DFT results

La2Ce3YN6 in C2/m by DFT-r2SCAN => electrons per atom (filled shells, La 5d) 1.5, band centre from the Fermi level (filled shells, La 5d) -2.62 eV, electrons per atom (filled shells, La 4f) 0.2, band centre from the Fermi level (filled shells, La 4f) -2.41 eV, electrons per atom (filled shells, Ce 5d) 1.6, band centre from the Fermi level (filled shells, Ce 5d) -2.85 eV
CsFeUSe3 in Cmcm, No. 63 by r2SCAN+rVV10 => electrons per atom (filled shells, Cs 5p) 6.0, band centre from the Fermi level (filled shells, Cs 5p) -9.32 eV, electrons per atom (filled shells, Fe 3d) 6.5, band centre from the Fermi level (filled shells, Fe 3d) -2.87 eV, electrons per atom (filled shells, U 6d) 2.5, electrons per atom (filled shells, U 5f) 3.0
C14H15BrN2O in P-1, No. 2 by r2SCAN+rVV10 => electrons per atom (filled shells, N 2p) 3.3, band centre from the valence band top (filled shells, N 2p) -5.48 eV, electrons per atom (filled shells, Br 4p) 5.0, band centre from the valence band top (filled shells, Br 4p) -3.16 eV
ScNiIn5 in P4/mmm by DFT-r2SCAN => electrons per atom (filled shells, Sc 3d) 2.0, band centre from the Fermi level (filled shells, Sc 3d) -1.98 eV, electrons per atom (filled shells, Ni 3d) 8.9, band centre from the Fermi level (filled shells, Ni 3d) -2.14 eV, electrons per atom (filled shells, In 5s) 1.1, band centre from the Fermi level (filled shells, In 5s) -6.08 eV
Y3Au in Pnma, No. 62 by DFT-r2SCAN => electrons per atom (filled shells, Y 4d) 2.0, band centre from the Fermi level (filled shells, Y 4d) -1.29 eV, electrons per atom (filled shells, Au 5d) 9.5, band centre from the Fermi level (filled shells, Au 5d) -5.25 eV
NbVW4Mo2 in P-4m2, No. 115 by DFT-r2SCAN => electrons per atom (filled shells, Mo 4d) 5.3, band centre from the Fermi level (filled shells, Mo 4d) -2.55 eV
ZrZn2Si in P4/mmm by DFT-r2SCAN => electrons per atom (filled shells, Zr 4d) 3.9, band centre from the Fermi level (filled shells, Zr 4d) -2.77 eV, electrons per atom (filled shells, Zn 3d) 9.9, band centre from the Fermi level (filled shells, Zn 3d) -7.86 eV, electrons per atom (filled shells, Si 3p) 3.3, band centre from the Fermi level (filled shells, Si 3p) -3.91 eV
Ca4GaSn in C2/c, No. 15 by DFT-r2SCAN => electrons per atom (filled shells, Sn 5p) 4.4, band centre from the Fermi level (filled shells, Sn 5p) -1.73 eV
Ag3AuI8 in C2/m, No. 12 by r2SCAN+rVV10 => electrons per atom (filled shells, Ag 4d) 9.8, band centre from the Fermi level (filled shells, Ag 4d) -3.70 eV, electrons per atom (filled shells, Au 5d) 9.4, band centre from the Fermi level (filled shells, Au 5d) -4.58 eV, electrons per atom (filled shells, I 5p) 5.3, band centre from the Fermi level (filled shells, I 5p) -2.41 eV
Sc4CoAg in F-43m, No. 216 by DFT-r2SCAN => electrons per atom (filled shells, Sc 3d) 1.9, band centre from the Fermi level (filled shells, Sc 3d) -1.26 eV, electrons per atom (filled shells, Co 3d) 8.0, band centre from the Fermi level (filled shells, Co 3d) -1.62 eV, electrons per atom (filled shells, Ag 4d) 9.7, band centre from the Fermi level (filled shells, Ag 4d) -5.27 eV
KHC4O4F2 in Pbcm, No. 57 by r2SCAN+rVV10 => electrons per atom (filled shells, O 2p) 4.7, band centre from the valence band top (filled shells, O 2p) -2.73 eV, electrons per atom (filled shells, F 2p) 5.3, band centre from the valence band top (filled shells, F 2p) -5.47 eV
CaBiO(CO3)F in Pcca, No. 54 by DFT-r2SCAN => electrons per atom (filled shells, O 2p) 4.9, band centre from the valence band top (filled shells, O 2p) -3.06 eV, electrons per atom (filled shells, F 2p) 5.8, band centre from the valence band top (filled shells, F 2p) -3.23 eV
C2H12Cl4N4O2OsS2 in P-4, No. 81 by r2SCAN+rVV10 => electrons per atom (filled shells, Os 5d) 6.3, band centre from the valence band top (filled shells, Os 5d) -2.84 eV, electrons per atom (filled shells, C 2p) 1.9, band centre from the valence band top (filled shells, C 2p) -6.51 eV, electrons per atom (filled shells, O 2p) 5.0, band centre from the valence band top (filled shells, O 2p) -4.64 eV
Ba4Sm4Zn3PtO15 in P63mc, No. 186 by DFT-r2SCAN => electrons per atom (filled shells, Ba 5p) 5.9, band centre from the valence band top (filled shells, Ba 5p) -11.32 eV, electrons per atom (filled shells, Sm 5d) 1.3, band centre from the valence band top (filled shells, Sm 5d) -2.95 eV, electrons per atom (filled shells, Zn 3d) 9.9, band centre from the valence band top (filled shells, Zn 3d) -5.16 eV
Rb3LaHo2Se6 in C2/m, No. 12 by r2SCAN+rVV10 => electrons per atom (filled shells, Rb 4p) 6.0, band centre from the valence band top (filled shells, Rb 4p) -10.38 eV, electrons per atom (filled shells, La 5d) 1.8, electrons per atom (filled shells, La 4f) 0.2, band centre from the valence band top (filled shells, La 4f) -0.82 eV, electrons per atom (filled shells, Ho 5d) 1.8
Tl3Sm2HoTe6 in C2/m, No. 12 by r2SCAN+rVV10 => electrons per atom (filled shells, Tl 6s) 1.9, band centre from the valence band top (filled shells, Tl 6s) -5.41 eV, electrons per atom (filled shells, Tl 6p) 1.0, electrons per atom (filled shells, Sm 5d) 1.9, electrons per atom (filled shells, Ho 5d) 1.9, electrons per atom (filled shells, Te 5s) 1.7
ordered Ag3AuSe1.5S0.5 in C2, No. 5 by DFT-r2SCAN => electrons per atom (filled shells, S 3p) 4.9, band centre from the valence band top (filled shells, S 3p) -3.46 eV
Ba2Cu(AsO4)2 in P-1 by r2SCAN+U => electrons per atom (filled shells, As 4p) 1.2, band centre from the valence band top (filled shells, As 4p) -4.47 eV, electrons per atom (filled shells, O 2p) 5.1, band centre from the valence band top (filled shells, O 2p) -2.27 eV
CaAuCd in Pnma, No. 62 by DFT-r2SCAN => electrons per atom (filled shells, Au 5d) 9.8, band centre from the Fermi level (filled shells, Au 5d) -4.77 eV, electrons per atom (filled shells, Cd 4d) 10, band centre from the Fermi level (filled shells, Cd 4d) -9.15 eV
CaCuZnGe2 in I-4m2, No. 119 by DFT-r2SCAN => electrons per atom (filled shells, Cu 3d) 9.8, band centre from the Fermi level (filled shells, Cu 3d) -3.38 eV, electrons per atom (filled shells, Zn 3d) 10, band centre from the Fermi level (filled shells, Zn 3d) -7.90 eV, electrons per atom (filled shells, Ge 4s) 1.6, band centre from the Fermi level (filled shells, Ge 4s) -9.14 eV
BaSr4Zn2 in Cmmm, No. 65 by DFT-r2SCAN => electrons per atom (filled shells, Ba 5p) 6.0, band centre from the Fermi level (filled shells, Ba 5p) -14.56 eV, electrons per atom (filled shells, Zn 3d) 10, band centre from the Fermi level (filled shells, Zn 3d) -7.04 eV
BaPt2Ga2 in P21/c, No. 14 by DFT-r2SCAN => electrons per atom (filled shells, Ga 4p) 2.3, band centre from the Fermi level (filled shells, Ga 4p) -3.15 eV
Sc4RhAg in F-43m, No. 216 by DFT-r2SCAN => electrons per atom (filled shells, Sc 3d) 1.8, band centre from the Fermi level (filled shells, Sc 3d) -1.41 eV, electrons per atom (filled shells, Rh 4d) 8.5, band centre from the Fermi level (filled shells, Rh 4d) -2.87 eV, electrons per atom (filled shells, Ag 4d) 9.7, band centre from the Fermi level (filled shells, Ag 4d) -5.25 eV
Gd2Cu(SO4)2(TeO3)2 in P-1, No. 2 by r2SCAN+U => electrons per atom (filled shells, Gd 5d) 1.1, band centre from the valence band top (filled shells, Gd 5d) -3.64 eV, electrons per atom (filled shells, Gd 4f) 7.1, band centre from the valence band top (filled shells, Gd 4f) -2.85 eV, electrons per atom (filled shells, Cu 3d) 9.2, band centre from the valence band top (filled shells, Cu 3d) -3.00 eV